DFT results

Calculations on W4Ir4MnCo7 (space group Cm) (two solute atoms far from each other) with r2SCAN+rVV10 (remark: doubtful: it includes the strain energy of another functional's geometry) yield an E(pair) − E(isolated defects) of 0.007 eV.

Calculations on GaAl5P6 (space group P31m) with HSE06@PBE yield a calculated largest eigenvalue gap in the neighborhood of the Fermi level of 2.575 eV and a calculated energy separation between the highest filled and lowest empty states of 2.575 eV.

Calculations on CoCu6 (space group R-3m) with DFT (PBEsol) yield a volume per atom of 11 Å³/atom.

With DFT (r2SCAN), we obtain for La_Cu⁰ (4-fold site) in La2PdCu3Al4 (space group P-4m2) (supercell size: 40 atoms) an average outward relaxation of the first-neighbor shell around the defect of 0.469 Å and a largest displacement magnitude among host-lattice atoms of 0.470 Å.